Calculated properties

Within r2SCAN, vacancy-mediated migration of Re in cubic rhodium aluminide in Pm-3m (on Rh's site, paired with a vacancy of Rh) is found to have a Bader atomic charge of rhenium in the transition-state configuration of -1.87 e, a Re magnetic moment at the saddle point of 0 Bohr magnetons, a transition-state relaxation volume of 2.5 Å³ and a minimum Re-Al distance at the transition state of 2.39 Å.
Within r2SCAN + Kubo-Greenwood on PBEsol geometries, randomly placed Si atoms on Al sites in Al3Sc in Pm-3m (2.9 per 100 lattice sites, or 4% of the Al sites, atoms at rest, averaged over directions) (remark: over 15% unsure, as the sampled cells differ; the extrapolation to zero broadening is over 20% unsure) is found to have a residual resistivity ρ0 of 4.5 uOhm cm and a residual resistivity per unit defect concentration of 1.6 μΩ cm per % of sites.
solid Mg(C13H19N2)2 (C13H19N2 has SMILES CC(C)N=c1cccccc1[N-]C(C)C) (molecular crystal, space group P21/c, 4 formula units per primitive cell) was studied in rev-vdW-DF2, where its Mg-N bond length (avg.) equals 2.059 Å, its shortest intermolecular C···H distance equals 2.66 Å, its shortest H···H contact between neighboring molecules equals 2.15 Å and its shortest C···C contact between neighboring molecules equals 3.48 Å.
the reaction NiCp(NO)* → Ni(cyclo[CCHCHCHCH])(NO)* + H* on Al/Ni-terminated NiAl(110) precovered with 10.7 H per nm² (0.94 nm² cell) was studied in harmonic transition-state theory on r2SCAN+rVV10//rev-vdW-DF2 (remark: the same calculation in rev-vdW-DF2 missed its lab check on clean surfaces' barriers; the barrier may be too high, as the path starts above the reactants' lowest state; the layer rearranges into a higher form than its reference, and a lower one may exist; may be too fast, as any rise to the separated fragments isn't counted), where its log10 of the probability of reaction per impinging gas molecule at 300 °C, provided the layer does not block it equals -4.5.
HCl attack on a Sc(OH)2(H2O)-NHSc(OH)2(H2O) cluster representing ScN with Sc–N bond rupture in aqueous medium (3 further explicit waters, etchant at 1 mol/L, its parts already together, a path on which the metal first binds the new group) was studied in ωB97M-V/SMD//B3LYP-D4 (remark: this method missed its lab check; the metal has fewer neighbors than in many solids, so may react far more easily than its film; the metal may hold too few waters; ωB97M-V's barriers on metals are below measured ones; forms with a further bridge, which can be much lower, were left out), where its log10 of the reaction rate per bond in 1/s from the Eyring equation at 25 °C with the preassociated etchant complex at 1 M equals 1.0.
Within CCSD(T)//ωB97X-D3(BJ), gaseous WFCl4 (name: tetrachlorofluorotungsten) (remark: not checked against measurements) is found to have an IE_v of 8.88 eV, an adiabatic ionization potential of 8.66 eV, a vertical electron affinity (VEA) of 2.96 eV, an electron affinity E(optimized neutral) − E(optimized anion) of 3.29 eV and a negative-ion vertical detachment energy of 3.54 eV.
Within r2SCAN+rVV10, the etch step (*O)2SiF2 + ClF3(g) → (*O)SiF3 + *OClF2 (ClF3 breaking the Si-O back bond) on low-quartz SiO2 (0001) surface covered with geminal silanols at 9.7 OH groups per nm² (1.44 nm² cell) is found to have a bond length d_Si–F in the product for the bond formed in the reaction of 1.58 Å and a bond length d_O–Cl in the product for the bond formed in the reaction of 1.74 Å.
Within DD-PBE0 on HSE06 geometries, an Y–Mg defect pair (Y_Al–Mg_Al) in corundum (aluminium oxide) (charge 0, spin 1/2, about C1 symmetry, nucleus: Al with 6 O at 1.80 to 1.99 Å, 1.97 Å from the atom with the most spin) (remark: the isotropic part lacks core polarization) is found to have an a_iso(²⁷Al) of -16.6 MHz and a ²⁷Al dipolar hyperfine coupling b (A∥ = a_iso + 2b) of -0.51 MHz.
Within PBEsol on HSE06 geometries, a Li–B defect pair (Li_Mg–B_Mg) in cubic magnesia in Fm-3m (charge +1, spin 1/2, about Cs symmetry, nucleus: O with 6 Mg at 2.08 to 2.14 Å, 2.89 Å from the atom with the most spin, mean of 2 alike) (remark: HSE06, which gave the structure, may spread the hole too far) is found to have a ¹⁷O hyperfine coupling (Axx + Ayy + Azz)/3 of -1.33 MHz, a ¹⁷O anisotropic hfi parameter (A∥ − a)/2 of -6.45 MHz, a ¹⁷O CQ of -0.70 MHz and a N↑ − N↓ in the atom's Voronoi cell of 0.040 electrons.
A surface In atom (bonded to 3 P, and to In of the adsorbate; level with the adsorbate-free surface's top heavy atom) beside reacted InMe3 (split into C2H6In (on In and P) and CH3 (on P)) on clean InP(110) (coverage 0.68 per nm²) was studied in PBEsol ΔSCF on r2SCAN+rVV10 geometries (remark: its lab check passed, but had no case like this; its calibration, in a metal, may not carry over; other products may be lower), where its In 3d5/2 binding energy (referenced to the vacuum level of the adsorbate-free surface, calibrated to one measured line) equals 448.64 eV.
Ir(EtCp)(CO)2 adsorbed on Ir(111) precovered with 5.6 CO per nm² (1.61 nm² cell) was studied in RPBE//rev-vdW-DF2 (remark: the same calculation in rev-vdW-DF2 missed its lab check on clean surfaces), where its adsorption energy E_ads (negative = bound) equals 0.29 eV.
the gas-phase ion-pair formation e⁻ + Hf(NMe2)(OH) → Hf(OH)⁻ + NMe2⁺ (rearranged) + e⁻ was studied in B2GP-PLYP-D3(BJ)//ωB97X-D3(BJ) (remark: not checked against measurements), where its Eth (thermochemical, 0 K) equals 9.89 eV.
Within RPBE on rescaled r2SCAN geometries, the Br interstitial in orthorhombic nickel monosilicide in Pnma (most stable site, Br takes a site of Si and pushes that atom out, Br next to 6 Ni and 3 Si, one Si atom moved from its own site to a site of Ni, host Ni displaced off the lattice sites, Br taken from Br2 gas) (remark: not checked against measurements; the small cell strains the interstitial, raising its energy) is found to have a solution energy without ZPE correction of 5.27 eV and a solution energy with zero-point vibrational energy (ZPVE) evaluated at the r2SCAN level of 5.29 eV.
Within CCSD(T)//ωB97X-D3(BJ), the gas-phase dissociative ionization e⁻ + ZnMe(tBu) → Zn(tBu)⁺ + CH3 + 2 e⁻ (remark: not checked against measurements) is found to have an Eth (thermochemical, 0 K) of 9.64 eV.
the reaction 1/3 [CuCl]3(g) + 1/6 (CH3)3CNH2(g) → Cu(s) + 1/6 CH3CCH(g) + 1/6 HCN(g) + HCl(g) was studied in ωB97M(2) with measured sublimation enthalpies (remark: the same calculation in ωB97M-V missed its lab check), where its heat of reaction at 298 K (ΔH) equals 0.90 eV.
Within TASK on r2SCAN geometries, Cu-doped ZnTe (F-43m, 5.6×10²⁰ cm⁻³, 3.12% of Zn sites substituted) (periodic array of neutral dopants, at the undoped r2SCAN+rVV10 lattice, no spin-orbit coupling) (remark: not checked against measurements) is found to have a hole Fermi energy (Ev − EF) with the acceptors replaced by host atoms and their holes compensated by jellium of 0.164 eV.